{"compound": "ThI2Br2", "space_group": "I41md", "method": "r2SCAN+rVV10", "net magnetic moment [μB/atom]": 0.00}
{"compound": "BaGa2SnS6", "space_group": "P1", "method": "r2SCAN+rVV10", "density [g/cm³]": 4.04, "energy above competing phases [meV/atom]": 24, "cohesive energy [eV/atom]": 4.14}